Calculated properties

According to r²SCAN, tetragonal Hf-In compound Hf₅In₃ (P4/mmm) has a Fermi-level density of states of 0.77 per eV per atom.

At the r²SCAN level, orthorhombic La-Bi compound La₅Bi (Cmmm) shows a Fermi-level density of states of 1.18 per eV per atom.

At the r²SCAN level, Mg6RhSn2 (P-62m) shows a Fermi-level density of states of 0.37 per eV per atom.

According to r2SCAN+rVV10, Sr2Ag4Sb3As (P-4m2) has a Fermi-level density of states of 0.30 per eV per atom.

At the r²SCAN level, tetragonal lanthanum magnesium germanide (LaMgGe) (P4/nmm) shows a Fermi-level density of states of 0.30 per eV per atom.

At the r²SCAN level, rhombohedral magnesium rhodium iridium oxide (Mg₂RhIrO₆) (R3) shows a Fermi-level density of states of 0.29 per eV per atom.

At the r2SCAN+rVV10 level, BaSrCu2 (P-6m2) shows a Fermi-level density of states of 0.56 per eV per atom.

According to r²SCAN, Ni6GeAs (P4/mmm) has a Fermi-level density of states of 0.49 per eV per atom.

According to r²SCAN, trigonal Ta-Cr-Al compound Ta₃Cr₈Al (P3m1) has a Fermi-level density of states of 0.51 per eV per atom.

At the r²SCAN level, Sr4RhAu (P4/mmm) shows a Fermi-level density of states of 0.21 per eV per atom.

According to r²SCAN, Li2Cd5O5 (C2/m) has a Fermi-level density of states of 0.038 per eV per atom.

At the r2SCAN+rVV10 level, hexagonal barium manganese selenide (BaMnSe₃) (P6₃/mmc) shows a Fermi-level density of states of 0.078 per eV per atom.

According to r²SCAN, tetragonal dysprosium nickel germanide (DyNi₂Ge₂) (I4/mmm) has a Fermi-level density of states of 0.61 per eV per atom.

According to r²SCAN, YNi4Sn6 (I-42m) has a Fermi-level density of states of 0.46 per eV per atom.

According to r²SCAN, hexagonal HfTaCAs (P6₃mc) has a Fermi-level density of states of 0.16 per eV per atom.

According to r²SCAN, CoNi2Cu (Pmmm) has a Fermi-level density of states of 0.70 per eV per atom.

At the r²SCAN level, Pt5Si (C2/m) shows a Fermi-level density of states of 0.68 per eV per atom.

According to r²SCAN, tetragonal Cr-Ni-Pt compound CrNi₃Pt₁₂ (P4/mmm) has a Fermi-level density of states of 1.29 per eV per atom.

According to r²SCAN, orthorhombic scandium titanium boride (ScTiB₃) (Cmcm) has a Fermi-level density of states of 0.35 per eV per atom.

According to r²SCAN, perovskite CaRhO₃ has a Fermi-level density of states of 0.35 per eV per atom.

At the r²SCAN level, orthorhombic Zr-Pt-Al compound ZrPtAl₂ (Cmcm) shows a Fermi-level density of states of 0.32 per eV per atom.

At the r²SCAN level, tetragonal SrTi₂Sb₂O (P4/mmm) shows a Fermi-level density of states of 0.10 per eV per atom.

At the r²SCAN level, Ba2Au3Ga4Ge (P-4m2) shows a Fermi-level density of states of 0.50 per eV per atom.

At the r²SCAN level, Gd4CoCd (F-43m) shows a Fermi-level density of states of 0.66 per eV per atom.